Computed values

At the PBEsol level, the (010) surface plane of tantalum pentoxide (space group Cmmm) (6.5 Å film) shows an ionization energy of 5.6 eV.